Formula & Symmetry & System & Functional & Remark & Result \\
\hline
BrCoO6Sr & P312 & - & mTASK & - & CBM effective mass 1.63 m_0 \\
Ga2InZn & R-3m & - & GGA-PBEsol & - & ΔE_f 0.07 eV per atom \\
BiCaSn2 & P4/mmm & - & SOGGA & doubtful & ⟨v_F⟩ 7.033 10⁵ m/s \\
Mg2Zn2SnWO8 & C2/m & - & r2SCAN+rVV10 & - & electronic density of states near the Fermi level (within about 0.4 eV) 0.205 states/eV per atom \\
copper zinc tin sulphide & I-4 & +2% uniaxial strain along [001] & GGA-PBEsol & - & min. optical phonon freq. at Γ (imag. as negative) 78.37 1/cm \\
SrBa2Br5Cl & Cm & - & r2SCAN+rVV10 & doubtful & hole conductivity effective mass (directional harmonic mean) 0.946 m_0 \\
Mg2HgO3 & P-6m2 & - & HSE & - & theoretical minimum direct energy gap 0.587 eV \\
B3Al2As4Sb & R3m & - & GGA-PBEsol & - & ΔE_f 0.06 eV per atom \\
C2NNbTa2 & Cm & - & r2SCAN+rVV10 & - & theoretical bandgap energy 0.00 eV \\
BeGeK2Te4 & I-4 & +3% biaxial strain in the (001) plane & r²SCAN & without LO-TO splitting & highest-frequency Γ mode without LO–TO splitting 412 1/cm \\
InSb3SeTe5 & R3m & - & vdW-DF2 & - & V/N 36.4 Å^3/atom \\
OY3 & P6_322 & - & r2SCAN-L & - & electronic density of states near the Fermi level (within about 0.2 eV) 1.290 states/eV per atom \\
CHfOZr & P4/mmm & - & PET-OMAD-S (machine-learned potential) & - & V/N 12.0 Å^3/atom \\
Hf3S4Te2 & C2/m & +2% biaxial strain in the (100) plane, other dimensions held & r2SCAN+D3(BJ) & - & electronic density of states near the Fermi level (within about 0.2 eV) 0.056 states/eV per atom; energy difference ΔE with respect to the unstrained lattice 5.158 meV atom⁻¹; avg. in-plane stress (+ = tension) 1.547 GPa \\
Ba2TiTaO6 & P4/mmm & - & PET-OMAD-S (machine-learned potential) & - & single-crystal elastic constant C44 99.49 GPa; Poisson's ratio (Hill) 0.244; longitudinal wave velocity of the polycrystalline aggregate 6.453 km s⁻¹; transverse acoustic velocity v_T in polycrystalline form 3.756 km s⁻¹; elastic-constant Debye temperature T_D 525.9 K \\
Li3O4U & I4/mmm & +3% uniaxial strain along [100] & r²SCAN & - & magnetization M 0.12 μ_B/atom \\